DFT results

Mg2Hg4Se5Te (P3m1) / PET-OMat-S (machine-learned potential) (remark: without LO-TO splitting) / highest optical phonon frequency at Γ 266 cm^-1
AuSr$_{2}$ (Cmce) / TPSS / electronic DOS in a window of about ±0.2 eV centered on the Fermi energy 0.814 states/eV per atom
Pb4SnTe5 (R-3m) / LAK / theoretical band gap 0.96 eV; vs experiment: Pb0.8Sn0.2Te (alloy, Fm-3m): band gap 0.21 eV (300 K, p-type, electrolyte contact, near-surface region, capacitance-voltage extrapolation)
SnGeSi$_{4}$ (P3m1) / PET-OMat-S (machine-learned potential) / K$_{0}$ 69 GPa
Al$_{6}$CuIr$_{2}$ (P$\bar{3}$m1) / HSE06 hybrid DFT / ΔE$_{f}$ -0.59 eV atom⁻¹
LuLaS$_{2}$F$_{2}$ (C2/m) / PET-MAD-S 1.6 (machine-learned potential) / shear modulus (VRH average) 36.80 GPa / polycrystalline Young's modulus (Hill) 97.65 GPa / frequency of the highest optical mode at Γ in the computed cell 386.8 cm^-1 / polycrystalline Poisson's ratio ν (Hill average) 0.327 / longitudinal wave speed c$_{L}$ in a polycrystal 4.699 km s⁻¹ / shear sound speed (polycrystalline) 2.383 km s⁻¹
Au$_{2}$MgSrSi$_{2}$ (P$\bar{3}$m1) / DFT (PBEsol) / K$_{0}$ 80 GPa
In4NAs3 (P3m1) / r2SCAN meta-GGA / lowest Γ-point phonon frequency excluding acoustic modes (imaginary reported as negative) 34.23 cm^-1
CaBa$_{3}$O$_{4}$ (Cmmm), using the Sr$_{3}$CaO$_{4}$ cell parameters / r2SCAN meta-GGA / theoretical band gap 1.34 eV
SnAgPdBaGe (Imm2) / r2SCAN meta-GGA (remark: without LO-TO splitting) / highest optical phonon frequency at Γ 181 cm^-1
Ba$_{2}$NF (R$\bar{3}$m), under biaxial strain of +0.8% in the (0001) plane / HSE06 hybrid DFT / theoretical lowest direct bandgap 1.855 eV
CoBe$_{5}$ (F$\bar{4}$3m) / MACE-MPA-0 (machine-learned potential) / ΔE$_{f}$ -0.21 eV atom⁻¹
TaAg$_{2}$PO$_{6}$ (P$\bar{1}$) / DFT (PBEsol) / K$_{0}$ 71 GPa
InPbCsCl$_{6}$ (P312), -1.6% uniaxial deformation along [11$\bar{2}$0] / r2SCAN meta-GGA / theoretical band gap 3.91 eV
Ru$_{4}$Sr$_{2}$Ge$_{2}$AsP (Amm2), under biaxial strain of -2% in the (100) plane / r2SCAN meta-GGA / electronic DOS in a window of about ±0.2 eV centered on the Fermi energy 0.423 states/eV per atom / strain energy E$_{s}$ 9.656 meV per atom / mean in-plane stress (negative in compression) -4.293 GPa
Zn$_{4}$HgSTe$_{4}$ (I$\bar{4}$) / Stillinger-Weber (force field) / elastic tensor component C$_{44}$ 29.21 GPa / polycrystalline Poisson's ratio ν (Hill average) 0.335 / longitudinal wave speed c$_{L}$ in a polycrystal 4.093 km s⁻¹ / shear sound speed (polycrystalline) 2.039 km s⁻¹ / elastic Debye temperature θ$_{D}$ 225.8 K